DFT results

We ran DFT (r2SCAN) on ZnSO4 (Cmcm) and found that its average Bader volume of Zn is 8.8 Å3, its average Bader volume of S is 3.5 Å3 and its average Bader volume of O is 13.6 Å3.

When AtGaGe (Cmcm) is calculated with r²SCAN+rVV10, the average Bader volume of Ga is 19.8 Å3, the average Bader volume of Ge is 25.2 Å3 and the average Bader volume of At is 48.3 Å3.